Computed values

We ran r²SCAN on CuNi₆O₈ (Fm3̄m) and found that its crystal density is 6.42 g/cc, its energy above the lowest-energy combination of other phases is 80 meV per atom, its cohesive energy of the solid is 4.66 eV atom⁻¹ and its DOS at E_F is 0.31 per eV per atom.
We ran r²SCAN on Ca₆FeN₅ (P6₃/mcm) and found that its crystal density is 2.99 g/cc, its energy above the lowest-energy combination of other phases is -14 meV per atom and its cohesive energy of the solid is 4.38 eV atom⁻¹.
We ran r2SCAN+D4 on As2Se3 (R-3m) and found that its crystal density is 5.53 g/cc and its energy above the lowest-energy combination of other phases is 43 meV per atom. When As2Se3 (amorphous) is measured, the density is 4.55 g/cm³.
When CoFe₃S₄ (I4̄2m) is calculated with r²SCAN, the crystal density is 3.97 g/cc, the cohesive energy of the solid is 4.32 eV atom⁻¹ and the DOS at E_F is 0.033 per eV per atom.
We ran r2SCAN+rVV10 on HfNS (P3̄m1) and found that its crystal density is 8.08 g/cc, its energy above the lowest-energy combination of other phases is 192 meV per atom and its cohesive energy of the solid is 6.41 eV atom⁻¹.
We ran r²SCAN on Li₂Zr₂Rh₂TlSb (P4̄m2) and found that its crystal density is 8.97 g/cc, its energy above the lowest-energy combination of other phases is 66 meV per atom and its cohesive energy of the solid is 4.45 eV atom⁻¹.
When BeWSiO₆ (P312) is calculated with r²SCAN, the crystal density is 6.88 g/cc, the energy above the lowest-energy combination of other phases is 224 meV per atom and the cohesive energy of the solid is 6.20 eV atom⁻¹.
We ran r2SCAN+rVV10 on ScZrAsTe (R3m) and found that its crystal density is 6.33 g/cc, its energy above the lowest-energy combination of other phases is 4 meV per atom, its cohesive energy of the solid is 5.34 eV atom⁻¹ and its DOS at E_F is 0.06 per eV per atom.
We ran r²SCAN on Th2CdP2O2 (P-4m2) and found that its crystal density is 8.14 g/cc, its energy above the lowest-energy combination of other phases is 4 meV per atom and its cohesive energy of the solid is 6.00 eV atom⁻¹.
We ran r²SCAN on PtZn₄ (P2₁3) and found that its crystal density is 10.49 g/cc, its energy above the lowest-energy combination of other phases is 42 meV per atom, its cohesive energy of the solid is 2.63 eV atom⁻¹ and its DOS at E_F is 0.22 per eV per atom.
When Be₃Sn₂P₄Se (Cmc2₁) is calculated with r²SCAN, the crystal density is 3.99 g/cc and the cohesive energy of the solid is 3.80 eV atom⁻¹.
We ran r2SCAN+rVV10 on Zr₃C₂Te (P6₃/mmc) and found that its crystal density is 7.22 g/cc, its energy above the lowest-energy combination of other phases is 13 meV per atom, its cohesive energy of the solid is 7.03 eV atom⁻¹ and its DOS at E_F is 0.17 per eV per atom.
When NaMo₃Re₃Te₆Se₂ (R3) is calculated with r2SCAN+rVV10, the crystal density is 8.32 g/cc, the energy above the lowest-energy combination of other phases is 5 meV per atom and the cohesive energy of the solid is 4.59 eV atom⁻¹.
We ran r²SCAN on Pb₂Pd₃O₉ (I23) and found that its crystal density is 7.65 g/cc, its energy above the lowest-energy combination of other phases is 65 meV per atom, its cohesive energy of the solid is 3.75 eV atom⁻¹ and its DOS at E_F is 0.25 per eV per atom.
We ran r²SCAN on A-type Dy₂O₃ and found that its crystal density is 9.21 g/cc and its energy above the lowest-energy combination of other phases is 44 meV per atom. Measurements on Dy2O3 (Mn2O3 type, Ia-3) find a density of 8.164 g/cm³ (298 K, X-ray).
We ran r2SCAN+rVV10 on PbYBiZrO₆ (P4bm) and found that its crystal density is 7.66 g/cc, its energy above the lowest-energy combination of other phases is 54 meV per atom and its cohesive energy of the solid is 5.96 eV atom⁻¹.
When CoPdO₂ delafossite is calculated with r²SCAN, the crystal density is 8.01 g/cc, the energy above the lowest-energy combination of other phases is -79 meV per atom, the cohesive energy of the solid is 4.70 eV atom⁻¹ and the DOS at E_F is 0.12 per eV per atom.
When BiCuOSe (P4/nmm) is calculated with r²SCAN, the crystal density is 8.81 g/cc, the energy above the lowest-energy combination of other phases is -8 meV per atom and the cohesive energy of the solid is 3.61 eV atom⁻¹. Experimentally, it has a density of 8.9 g/cm³ (ZrCuSiAs type, 298 K, theoretical density from lattice parameters).
We ran r²SCAN on Ag₂CdGeTe₄ (I4̄m2) and found that its crystal density is 7.30 g/cc, its energy above the lowest-energy combination of other phases is 111 meV per atom, its cohesive energy of the solid is 2.58 eV atom⁻¹ and its DOS at E_F is 0.45 per eV per atom.
We ran r²SCAN on MgHg₂ (P6₂22) and found that its crystal density is 10.73 g/cc, its energy above the lowest-energy combination of other phases is 20 meV per atom, its cohesive energy of the solid is 1.01 eV atom⁻¹ and its DOS at E_F is 0.33 per eV per atom.
We ran r²SCAN on Ti₄NbC₃N₂ (C2/m) and found that its crystal density is 5.72 g/cc, its energy above the lowest-energy combination of other phases is 26 meV per atom, its cohesive energy of the solid is 7.06 eV atom⁻¹ and its DOS at E_F is 0.33 per eV per atom.
When Al₆(C₃H₈N₆)F₂₀·2H₂O (P1) is calculated with r2SCAN+rVV10, the crystal density is 2.65 g/cc, the energy above the lowest-energy combination of other phases is 41 meV per atom and the cohesive energy of the solid is 4.84 eV atom⁻¹.
We ran r2SCAN+U on CaCuO2 (Cmcm) and found that its crystal density is 4.51 g/cc and its energy above the lowest-energy combination of other phases is 18 meV per atom.
When Pb₂CrOsO₆ (R3̄) is calculated with r2SCAN+U, the crystal density is 10.26 g/cc and the energy above the lowest-energy combination of other phases is 56 meV per atom.